When Al₂Ru [No. 139] is calculated with DFT-PBEsol, the magnetic moment is 0.00 μB/atom.
When Li2HfO3 [C2/c] is calculated with r2SCAN0, the magnetic moment is 0.00 μB/atom.
We ran r2SCAN+rVV10 on chalcopyrite LiInTe2 [I-42d] and found that its magnetic moment is 0.00 μB/atom.
We ran r2SCAN+rVV10 on Cl₆In₂Ti [No. 225] and found that its magnetic moment is 0.00 μB/atom.
We ran DFT-PBEsol on I₂Pb₆Te₅ [No. 1] and found that its magnetic moment is 0.00 μB/atom.
When MnO₄Pd₂ [No. 141] is calculated with r2SCAN+U, the magnetic moment is 0.43 μB/atom.
We ran DFT-HSE06 on orthorhombic perovskite HfO₃Sr [No. 62] and found that its magnetic moment is 0.00 μB/atom.
When Ba3Ag2O5 [Immm] is calculated with DFT-r2SCAN, the magnetic moment is 0.00 μB/atom.
We ran DFT-PBE on PtSr₂ [No. 29] and found that its magnetic moment is 0.00 μB/atom.
When NbO₆Ra₂Sc [No. 35] is calculated with DFT-r2SCAN, the magnetic moment is 0.00 μB/atom.
We ran DFT-HSE06 on MgO₇S₂ [No. 1] and found that its magnetic moment is 0.00 μB/atom.
When Au₃In₃P₄ [No. 160] is calculated with r2SCAN+rVV10, the magnetic moment is 0.00 μB/atom.